Computed values

Task: estimate the r2SCAN meta-GGA result for Rb2CdPb (Cmcm).
Answer: a-axis length 11.48 Å, unit cell dimension b 8.874 Å and unit-cell parameter c 6.765 Å

Q: What does r2SCAN meta-GGA give for RhLa$_{6}$P$_{2}$S$_{3}$ (C2/m)?
A: The a-axis length is 18.36 Å, the unit cell dimension b is 4.201 Å and the unit-cell parameter c is 8.529 Å.

Task: estimate the DFT (PBEsol) result for Li substituting for Zr in BaZrO3 (I4/mcm) (1 in 6).
Answer: a-axis length 5.883 Å, unit-cell parameter c 8.372 Å, mean distance between the dopant and its 6 nearest neighbours 2.116 Å and change in average atomic volume -0.580 %

Task: estimate the r2SCAN meta-GGA result for Zr replacing Hf in MoHf$_{2}$Ti$_{2}$C$_{5}$ (R$\bar{3}$m) (on 1 of 8 sublattice sites).
Answer: a-axis length 3.154 Å, unit-cell parameter c 38.69 Å, mean distance between the dopant and its 6 nearest neighbours 2.291 Å and change in average atomic volume 0.242 %

Task: estimate the r2SCAN meta-GGA result for Zn replacing Mg (site 1 of 3) in Cd$_{3}$Mg$_{3}$S$_{4}$Te$_{2}$ (Cm) (on 1 of 9 sublattice sites).
Answer: a-axis length 15.68 Å, unit cell dimension b 4.241 Å, unit-cell parameter c 10.10 Å, mean distance between the dopant and its 4 nearest neighbours 2.474 Å and change in average atomic volume -0.746 %

Task: estimate the r2SCAN meta-GGA result for Br replacing C in B1 zirconium carbide (on 1 of 16 sublattice sites).
Answer: a-axis length 4.766 Å, mean distance between the dopant and its 6 nearest neighbours 2.582 Å and change in average atomic volume 3.538 %

Task: estimate the r2SCAN meta-GGA result for Si$_{10}$C$_{9}$Br (P3m1) (pair in the middle configuration).
Answer: a-axis length 6.310 Å, unit-cell parameter c 13.05 Å and minimum Br–Br separation 4.470 Å

Q: What does r2SCAN meta-GGA give for Sn replacing Mo in A15 AlMo$_{3}$ (on 1 of 24 sublattice sites)?
A: The a-axis length is 4.969 Å, the mean distance between the dopant and its 14 nearest neighbours is 2.925 Å and the change in average atomic volume is 1.393 %.

Q: What does r2SCAN meta-GGA give for Ga$_{3}$N$_{2}$P (P3m1)?
A: The a-axis length is 3.395 Å and the unit-cell parameter c is 8.454 Å.

Q: What does r2SCAN+rVV10 give for ordered MoS$_{0.5}$Te$_{1.5}$ (Pm)?
A: The a-axis length is 6.298 Å, the unit cell dimension b is 3.378 Å, the unit-cell parameter c is 6.864 Å, the mass per unit volume is 6.901 g cm⁻³, the mean NN distance is 2.585 Å and the lattice parameter β (conventional cell) is 90.80 deg.

Q: What does DFT (PBEsol) give for Nb substituting for Cr (8-fold site) in Cr5BSi3 (P63/mcm) (1 in 20)?
A: The a-axis length is 6.964 Å, the unit-cell parameter c is 4.711 Å, the mean distance between the dopant and its 8 nearest neighbours is 2.500 Å and the change in average atomic volume is 2.255 %.

Q: What does DFT (PBEsol) give for P replacing Si in GSO (gadolinium oxyorthosilicate) (on 1 of 4 sublattice sites)?
A: The a-axis length is 9.122 Å, the unit cell dimension b is 7.022 Å, the unit-cell parameter c is 6.758 Å, the mean distance between the dopant and its 4 nearest neighbours is 1.546 Å and the change in average atomic volume is 0.987 %.